According to PBE+D3, Ga4TeSeS2 (P3m1) has an average volume per atom of 25 Å³ per atom.

At the DFT (PBEsol) level, InGa2N3 (P3m1, trigonal) (-1.2% uniaxial strain along [1-100]) shows an average volume per atom of 13 Å³ per atom.